Computed values

| Formula | Space group | System | Method | Remark | Result |
|---|---|---|---|---|---|
| BuNH2 adsorbed on bare Cu(111) | - | not dissociated, surface concentration 1.14E14 cm-2 | r2SCAN+rVV10 | - | shortest N(adsorbate)-Cu(surface) bond length 2.10 Å; largest change in carbon-nitrogen bond length on adsorption 0.022 Å; largest change in d(C–C) from the free to the adsorbed molecule -0.013 Å; largest change in carbon-hydrogen bond length on adsorption 0.010 Å |
| one Mo atom on unsupported monolayer h-BN with a di-vacancy defect | - | at the highest point of the minimum-energy path through the sheet | r2SCAN+rVV10 | - | atom–sheet distance, measured from the sheet's mid-plane 0.11 Å; atoms-in-molecules (AIM) charge on Mo 1.15 e; Mo magnetic moment (Hirshfeld) 2.77 μB; total spin magnetic moment 4 μB; shortest Mo–N interatomic distance 1.96 Å; shortest Mo–B interatomic distance 2.08 Å |
| gas-phase EI fragmentation Si(CF3)Cl3 + e⁻ → [Si(CF3)Cl2]⁺ + Cl + 2e⁻ | - | - | r2SCAN-D4//ωB97X-D3(BJ) | not checked against measurements | E_th (thermochemical, 0 K) 12.92 eV |
| hexagonal gallium nitride | - | point defect Ce_Ga | DFT-HSE06 | less sure for a partly filled d or f shell; the host's gap may be too narrow; not checked against measurements | (0/+) thermodynamic transition level above the valence band edge 2.01 eV; donor ionization energy (0/+) 1.21 eV |
| tetragonal (P42/nmc) ZrO2 with Lu on 12.5% of the cation sites and Ta on 12.5% of the cation sites | - | stress-free, one quasi-random Zr24Lu4Ta4O64 cell | DFT-PBEsol | the same calculation in r2SCAN+rVV10 missed its lab check | mean static dielectric constant at fixed strain 38.8; minimum principal static dielectric constant (clamped, constant strain) 24.3; intermediate principal clamped static permittivity ε^S 45.7; largest principal static ε_r at constant strain 46.5 |
| Ge-site P-doped Si3Ge (P-4m2, P/(P+Ge) = 2.08%, N_P = 2.5×10²⁰ cm⁻³) | - | periodically doped ordered alloy, neutral impurities, r2SCAN cell parameters from before doping, excluding SOC | LAK on r2SCAN geometries | not checked against measurements | electron Fermi energy (E_F − E_c) from the unperturbed host band structure at the same carrier concentration 0.226 eV; density of states at the Fermi energy for a rigid-band model of the pristine host with equal electron density 2.7e+21 per eV per cm³ |
| perovskite (SrTiO3)_8 containing 1 Ti-site Ta and 1 O-site N | - | minimum-energy configuration among those sampled, fully optimized, P1 symmetry, a ≤ b ≤ c in pseudocubic notation | DFT (LDA) | the same calculation in r2SCAN+rVV10 missed its lab check; the cell is polar, so this may be a frozen ferroelectric's response; omits the quantum motion that keeps real SrTiO3 non-polar | ω_soft (E ∥ a) 40 cm-1; soft-mode frequency ω_s in the b direction 40 cm-1; wavenumber of the soft transverse optical phonon polarised along c 105 cm-1; fraction of the a-axis ionic permittivity due to the soft mode 0.24; soft-mode fraction of the ionic dielectric constant along b 0.22; soft-mode fraction of the ionic dielectric constant along c 0.25 |
| Br⁻ formation from gaseous CH2ClBr by electron-induced ion-pair dissociation, leaving CH2Cl⁺ | - | - | B2GP-PLYP-D3(BJ)//ωB97X-D3(BJ) | not checked against measurements | E_th (thermochemical, 0 K) 8.11 eV |
| gas-phase ion-pair formation e⁻ + 1,2,4,5-C6H2F4 → C6H2F3⁺ (SMILES Fc1[c]cc(F)c(F)c1) + F⁻ + e⁻ | - | parent molecule: 1,2,4,5-tetrafluorobenzene | PBE0-D3(BJ)//ωB97X-D3(BJ) | not checked against measurements | E_th (thermochemical, 0 K) 11.15 eV |
| beta-silicon carbide | - | point defect Ti_i | r2SCAN with HSE06 band edges | a lower state may be missing; an unsure finite-size correction; such peaks were too low in GaN | luminescence band maximum for radiative capture of a hole by the defect with charge +2 1.05 eV |
| 3-atom Co cluster on the bare, p(2×2)-reconstructed Si(100) surface with buckled dimers | - | - | r2SCAN+rVV10 | this method missed its lab check; reactions weren't searched for, so a lower one may exist | energy of a surface-bond-breaking form relative to the ground-state intact form -1.81 eV |
| gaseous BEt3⁺ | - | doublet, cation of: triethylborane | ωB97X-D3(BJ) | - | Hirshfeld charge on B 0.30 e; least positive Hirshfeld charge on one ethyl ligand 0.14 e; most positive Hirshfeld charge on one ethyl ligand 0.40 e; Hirshfeld N_α − N_β for the B atom 0.19; lowest Hirshfeld spin population on one ethyl ligand 0.08; highest Hirshfeld spin population on one ethyl ligand 0.59 |
| aqueous cleavage of the Si-O bond of Si(OSi(OH)3)2F-OSi(OH)3 (a cluster model of SiO2) by water (helped by H3PO4) | - | with 3 extra explicit water molecules and 1 M etchant, via an associative route | LC-ωPBE-D3(BJ)/SMD//B3LYP-D4 | this method missed its lab check; in ωB97M-V/SMD it lies below a neighboring minimum, so is no barrier from that side | G(TS1) − G(separated reactants) for Si–O formation at 25 °C 52.5 kJ mol⁻¹; G_rel of the 2nd TS (H transfer, 25 °C, reference: reactants at infinite separation) 52.1 kJ mol⁻¹; ΔG(TS3, H transfer) vs. separated reactants at 25 °C 48.2 kJ mol⁻¹ |
| amorphous In-Zn mixed oxide with a molar In-to-Zn ratio of 1:3 | - | In atom (neighbours O at 2.09, 2.13, 2.16, 2.17 and 2.29 Å; nearest metal Zn at 3.00 Å; 2.59 Å from the defect) at an O vacancy (charge +1; the missing O was bonded to 1 In and 3 Zn; nearest metals Zn at 1.8 Å, Zn at 2.0 Å, Zn at 2.4 Å, In at 2.6 Å and Zn at 3.1 Å) | DFT-r2SCAN | not checked against measurements; a learned potential made the glass; it may ionize in a larger cell; this method's Ga and In couplings were 30 to 70% too small in two measured radicals; the isotropic part lacks core polarization; this form is never the stable one in HSE06 | isotropic hyperfine constant A_iso of ¹¹⁵In 101 MHz; ¹¹⁵In hyperfine interaction along the principal axis of weakest coupling 98.0 MHz; second-strongest principal hyperfine coupling to the indium-115 nucleus 98.0 MHz; ¹¹⁵In hyperfine coupling tensor principal component (largest in magnitude) 106 MHz |
| reaction I2* → 2 I* on Al-terminated γ-TiAl(110) | - | - | harmonic transition-state theory on rev-vdW-DF2 | this method missed its lab check on barriers; the saddle is mainly another motion than the bond's breaking | 200 °C forward rate constant, log10(k/s⁻¹) 10.8; 300 °C forward rate constant, log10(k/s⁻¹) 11.1; 400 °C forward rate constant, log10(k/s⁻¹) 11.3; common logarithm of the rate constant of the back reaction in s⁻¹ per site, at 300 °C and unit coverages -3.5; log10 of the fraction of gas-phase collisions with the surface that lead to reaction at 300 °C 0.0 |
| bare Mo(110) | - | MoF6 adsorbed, 1.12 nm² cell | transition-state theory on r2SCAN+rVV10 | - | Arrhenius activation energy of molecular desorption at 250 °C 3.31 eV; lg(A/s⁻¹) for desorption of the undissociated molecule, T = 250 °C 16.1; base-10 logarithm of the rate constant for desorption of the intact molecule in s⁻¹ at 150 °C -23.4; base-10 logarithm of the rate constant for desorption of the intact molecule in s⁻¹ at 250 °C -15.9; base-10 logarithm of the rate constant for desorption of the intact molecule in s⁻¹ at 350 °C -10.8; base-10 logarithm of the rate constant for desorption of the intact molecule in s⁻¹ at 450 °C -7.1 |
| gaseous Mo(SiH3O)2F2 | - | - | ωB97X-D3(BJ) | - | dipole moment 1.39 D |
| rutile germanium dioxide | P42/mnm, No. 136 | germanium monovacancy (V_Ge), defect charge -4, conc. 1E20 cm-3, temp. 300 K, relaxation-time approx., w/o free-carrier scattering | r2SCAN + T-matrix and Boltzmann transport | this method missed its lab check on dopants that give free carriers; the defect's scattering is probably a little low; the change in the bonds probably reaches beyond the atoms calculated; a lower structure may have been missed; this charge state may not be the stable one | ν at 50% cumulative κ_L 3.1 THz; phonon mean free path (MFP) at which cumulative κ reaches 50% of the total 76 nm |
| InGaZnO4 in a low-density amorphous state at 5.53 g/cm³ | - | O atom (bonded to 1 In, 1 Ga and 2 Zn; 2.64 Å from the defect) at an O vacancy holding two H (charge +2; as one H on metal and a hydroxyl; the missing O was bonded to 2 In and 1 Zn; nearest metals In at 2.1 Å, In at 2.1 Å, Zn at 2.6 Å, Zn at 3.6 Å and Zn at 3.6 Å) | DFT-r2SCAN | not checked against measurements; a learned potential made the glass; without the cell's charged background, about 0.2 eV higher per unit of positive charge; with the core hole its sign may differ | O 1s BE shift (initial state only) vs. mean O BE of the defect-free film 0.81 eV; defect-induced initial-state shift in the O 1s binding energy of the same atom 0.73 eV |
| neutral Co atom interacting with a neutral Tc atom in vacuum | - | lowest electronic state found, relative to the separated-atom limit | scalar-relativistic PBE0 | not checked against measurements | potential energy of interaction with the atoms 0.25 Å apart 11720.7 eV; potential energy of interaction with the atoms 0.3 Å apart 7522.0 eV; potential energy of interaction with the atoms 0.35 Å apart 5042.5 eV; potential energy of interaction with the atoms 0.4 Å apart 3506.5 eV; potential energy of interaction with the atoms 0.45 Å apart 2496.8 eV; potential energy of interaction with the atoms 0.5 Å apart 1827.0 eV |
| Si2N2O | Cmc21 | Al on Si's site, in its lowest form at each charge | DD-r2SCAN | not checked against measurements | lowest diagonal component of the elastic dipole tensor in its principal axes, for charge state -1 and a Fermi level at the valence band edge (positive if it swells the crystal) 5.7 eV; intermediate principal component of the defect elastic dipole in charge state -1, Fermi energy at the valence-band maximum, positive for a defect that expands the host 8.4 eV; largest principal value of the elastic dipole tensor in charge state -1 with the Fermi level at the VBM (positive for lattice expansion) 10.5 eV |
| bond scission of adsorbed OOH that gives OH* and O* on tungsten (110) | - | - | harmonic transition-state theory on RPBE//rev-vdW-DF2 | the saddle is mainly another motion than the bond's breaking | 200 °C forward rate constant, log10(k/s⁻¹) 12.1; 300 °C forward rate constant, log10(k/s⁻¹) 12.1; 400 °C forward rate constant, log10(k/s⁻¹) 12.1; common logarithm of the rate constant of the back reaction in s⁻¹ per site, at 300 °C and unit coverages -30.1 |
| a-Al2O3 (7.2 OH/nm²) | - | reaction C5H9O2* + H2 → tBuCOOH + H* at a full inhibitor layer of pivalic acid (bound by tBuCOOH + OH* → C5H9O2* + H2O; 3.6 per nm²), at a gas pressure of 10 Pa, in a 1.11 nm² simulation cell | transition-state theory on r2SCAN+rVV10 | this method missed its lab check on layers' densities and losses; a higher saddle may lie on the way; one patch of a glass that a learned potential made; the slab has a lower form | Arrhenius E_a of the reaction from the adsorbed state at 250 °C 1.19 eV; log10 of the first-order pre-exponential factor for reaction of the adsorbed species in s⁻¹ at 250 °C 9.0; lg(k/s⁻¹) for the reaction starting from the adsorbed state, 250 °C -2.5; log10 of the reverse rate constant in s⁻¹ at 250 °C 10.8; log10 of the fraction of impinging molecules that react at 250 °C -18.4 |
| gas-phase ion-pair formation e⁻ + SbEtCl2 → SbEtCl⁺ + Cl⁻ + e⁻ | - | - | r2SCAN-D4//ωB97X-D3(BJ) | not checked against measurements | E_th (thermochemical, 0 K) 7.73 eV |
| gaseous TiCl3(NSi2H6) | - | name: trichloro(disilylamido)titanium | ωB97M-V//ωB97X-D3(BJ) | the ion is at best metastable | cation relaxation energy (E_relaxed − E_neutral geometry) -0.65 eV |
| AlIr | Pm-3m, No. 221 | unsupported 0.64-nm-thick nanosheet with (110) faces, made, 3 monolayers, 300 K, transport along [1-10] | RPBE on rescaled r2SCAN geometries | not checked against measurements | G_ball/W 7.10 G₀/nm; Sharvin conductance per unit cross section G_Sh/A 0.856 ×10¹⁵ S/m²; ballistic conductance per unit area relative to bulk 2.66; relative conductivity σ/σ_bulk (constant-τ approximation, same τ for both) 1.96 |
| first transition state in the aqueous cleavage of the Si-O bond of Si(CH2Cl)(OH)2-OSiH3 (a cluster model of a low-k film or a silane's monolayer) by HF with H3O⁺ | - | 3 further explicit waters, etchant at 1 mol/L, its parts already together, associative path; at this point: Si-F forms and 3 H transfers | ωB97M-V/SMD//B3LYP-D4 | - | Wiberg bond order (WBO) of the silicon–oxygen bond to the leaving group 0.75; intrinsic atomic orbital (IAO) charge on the Si center 1.82 e; IAO atomic charge on the departing O atom -1.00 e; Wiberg bond index (WBI) for the incipient Si–F bond 0.20 |
| clean TiN (100) facet | - | reaction MoO2Cl2 → MoO2Cl2* (between the inhibitors) at a full inhibitor layer of aniline (bound by aniline → C6H6N* + ½ H2; 4.5 per nm²), at a gas pressure of 10 Pa, in a 1.78 nm² simulation cell | transition-state theory on optB88-vdW//r2SCAN+rVV10 | not checked against measurements; from a constrained structure, not a true saddle; its electronic state is in doubt; the top may be a constrained point on the way into the layer; with estimated vibrations | Arrhenius E_a of the reaction from the adsorbed state at 400 °C 1.21 eV; lg(k/s⁻¹) for the reaction starting from the adsorbed state, 400 °C 3.1 |
| amorphous Ga-Zn mixed oxide with a molar Ga-to-Zn ratio of 1:5 | - | Zn atom (neighbours O at 1.88, 1.98 and 2.04 Å; H at 1.60 Å; nearest metal Zn at 2.79 Å; 1.6 Å from the defect) at an O vacancy holding one H (charge 0; as H on metal; the missing O was bonded to 4 Zn; nearest metals Zn at 1.7 Å, Zn at 2.1 Å, Zn at 2.2 Å, Zn at 2.7 Å and Ga at 3.2 Å) | HSE06 on r2SCAN geometries | a learned potential made the glass; it may ionize in a larger cell; this form is never the stable one in HSE06 | s-channel spin population in the atom's projector augmented-wave sphere 0.017 electrons; p spin population ρ_p inside the atom's PAW sphere 0.016 electrons; d-orbital spin population in the atom's PAW sphere 0.001 electrons |
| freestanding Hf0.5Zr0.5O2 membrane with (001) faces and 2 cation layers, derived from the monoclinic P21/c polymorph | - | alternating Hf/Zr layers, 2 substitution(s) of 2 F for one O per 27 Å² cell on each side | one-shot HSE06 on r2SCAN+rVV10 orbitals and geometries | not checked against measurements; the k-mesh can miss a band edge | EA (bulk band edge, higher-vacuum-level surface) 5.03 eV; EA (bulk band edge, lower-vacuum-level surface) 4.92 eV |
| CH3CH2CH2(ads) → CH3CHCH2(ads) + H(ads) on CoAl(110) with mixed Al/Co termination | - | - | rev-vdW-DF2 | not checked against measurements | surface reaction energy ΔE, each adsorbate in its own cell -0.77 eV |
| β-gallium oxide | - | point defect Ti_Ga, octahedrally coordinated Ga site, q = +1, without phonon-carrier scattering, orientation-averaged | PBEsol (partly with r2SCAN force constants) + T-matrix and Boltzmann transport | the same calculation in r2SCAN missed its lab check on dopants that give free carriers; the defect's scattering is probably a little low; the change in the bonds probably reaches beyond the atoms calculated | threshold defect concentration (10% decrease in lattice thermal conductivity κ_lat, 300 K) 2.6e+20 cm⁻³ |